Simulation summary

With r2SCAN + harmonic transition-state theory, we obtain for a Si dangling bond (backed by two Si and one Ge, a centre of the Pb family) near the interface of SiO2/Si0.5Ge0.5(001) strained to Si (0.9 Å into the Si0.5Ge0.5 from interface 1, total charge 0, reaction: Si-H + H2O → Si-OH + H2) (remark: one path at one site in one model; only H's modes are counted; no tunnelling; not checked against measurements) a KIE (kH/kD) of the reverse reaction at 125 °C of 2.2 and a KIE (kH/kD) of the reverse reaction at 400 °C of 2.1.